{"compound": "monoclinic ZrO2", "system": "La_Zr–Sr_Zr pair", "method": "PBE0", "remark": "the host may rearrange around La_Zr–Sr_Zr(-1); the host may rearrange around Sr_Zr(0)", "association energy (isolated defects minus complex) for La_Zr^- + Sr_Zr^0 ⇌ (La_Zr–Sr_Zr)^- [eV]": 0.72}
{"compound": "zincblende GaAs", "space_group": "F-43m, cubic", "system": "As_Ga–O_As pair", "method": "HSE06", "association energy (isolated defects minus complex) for EF at the VBM [eV]": 0.71, "association energy (isolated defects minus complex) for EF at midgap [eV]": 1.87, "association energy (isolated defects minus complex) for neutral pair from neutral constituents [eV]": 1.75}
{"compound": "α-GaN", "system": "P_N–Be_i pair", "method": "HSE06", "remark": "the host may rearrange around P_N–Be_i(0)", "association energy (isolated defects minus complex) for EF at the CBM [eV]": 0.32, "association energy (isolated defects minus complex) for neutral pair from neutral constituents [eV]": 0.32}
{"compound": "monoclinic HfO2", "space_group": "P21/c", "system": "Ca on Hf's site next to F on O's site", "method": "r2SCAN", "remark": "the host may rearrange around Ca_Hf–F_O(+1); the host may rearrange around Ca_Hf(0)", "association energy (isolated defects minus complex) for Ca_Hf^0 + F_O^+ ⇌ (Ca_Hf–F_O)^+ [eV]": 0.45}
{"compound": "alpha-Al2O3", "system": "C_Al–C_O pair", "method": "PBE0", "remark": "a level of C_Al–C_O may be missing", "association energy (isolated defects minus complex) for C_Al^+ + C_O^2+ ⇌ (C_Al–C_O)^3+ [eV]": 3.98, "association energy (isolated defects minus complex) for C_Al^+ + C_O^- ⇌ (C_Al–C_O)^0 [eV]": 4.15, "association energy (isolated defects minus complex) for C_Al^0 + C_O^- ⇌ (C_Al–C_O)^- [eV]": 5.39, "association energy (isolated defects minus complex) for C_Al^- + C_O^2- ⇌ (C_Al–C_O)^3- [eV]": 4.35}
{"compound": "c-BN", "system": "Be_B–C_B pair", "method": "HSE06", "association energy (isolated defects minus complex) for EF at the VBM [eV]": 0.82, "association energy (isolated defects minus complex) for EF at midgap [eV]": 0.82, "association energy (isolated defects minus complex) for EF at the CBM [eV]": -0.20, "association energy (isolated defects minus complex) for neutral pair from neutral constituents [eV]": 6.10}
{"compound": "monoclinic Ga2O3", "system": "S_O–Li_i pair", "method": "PBE0", "remark": "S_O–Li_i(+5) may not be converged; S_O(+4) may not be converged; the host may rearrange around S_O(+4)", "association energy (isolated defects minus complex) for S_O^4+ + Li_i^+ ⇌ (S_O–Li_i)^5+ [eV]": -1.05}
{"compound": "zincblende Si0.5Ge0.5", "system": "P_Ge–Sn_Ge pair, modeled as an ordered alloy", "method": "HSE06", "remark": "P_Ge–Sn_Ge(+1) can rearrange into a lower defect; Sn_Ge(0) can rearrange into a lower defect", "association energy (isolated defects minus complex) for EF at the VBM [eV]": 0.02, "association energy (isolated defects minus complex) for EF at midgap [eV]": 0.02, "association energy (isolated defects minus complex) for EF at the CBM [eV]": 0.02, "association energy (isolated defects minus complex) for neutral pair from neutral constituents [eV]": 0.02}